When a vacancy of As beside a vacancy of As in free-standing monolayer arsenene (buckled honeycomb) is calculated with dielectric-dependent range-separated hybrid r²SCAN (remark: a lower state was found; such values missed their lab check), the (0/−) defect level above the top of the valence band is 2.29 eV, the (0/−) defect level below the bottom of the conduction band is 0.79 eV and the vacuum-aligned ε(0/-1) is -4.00 eV.